First-principles data

Calculations on TiTaAl4 (space group #38) with PBEsol yield a speed of sound (longitudinal, polycrystalline) of 6.413 km/s, an aggregate shear-wave velocity VS of 3.805 km/s and a Debye temperature ΘD from the average sound velocity of 501.5 K. With LDA, we obtain for Sr2GeS4 (space group #11) an E_form of -1.62 eV atom⁻¹.